Simulation summary

When CrVOF₅ (space group P2₁, monoclinic) is calculated with PBE, the mean atomic volume is 13 Å^3/atom. We ran r²SCAN on KIrP₂ (space group I4̄2d, tetragonal) and found that its mean atomic volume is 26 Å^3/atom. When Li₂Mg₈Sn₅ (space group Imm2, orthorhombic) is calculated with PBE, the mean atomic volume is 26 Å^3/atom. We ran r2SCAN+rVV10 on YbLu₂Te₄ (space group C2/m, monoclinic) and found that its mean atomic volume is 32 Å^3/atom. When Rb₂NaIrO₆ (space group Fm3̄m, cubic) is calculated with r²SCAN, the mean atomic volume is 15 Å^3/atom. We ran PBE on PbBiO₂I (space group Cmcm, orthorhombic) and found that its mean atomic volume is 24 Å^3/atom. When Sc₂Ni₃Ge (space group P6₃/mmc, hexagonal) is calculated with PBE, the mean atomic volume is 14 Å^3/atom. When V₂ON (space group R3̄m, rhombohedral) (ISPIN = 1) is calculated with PBE, the mean atomic volume is 9 Å^3/atom.